Calculated properties

the reaction CCCCC* → CCCC* + C* on Ru(0001) / rev-vdW-DF2 / C-C distance in the transition state (breaking bond): 2.03 Å / magnitude of the transition state's imaginary frequency (rigid slab): 366 cm-1 / net Bader charge on the adsorbate in the transition state: -1.59 e / zero-point correction to the forward barrier: -0.04 eV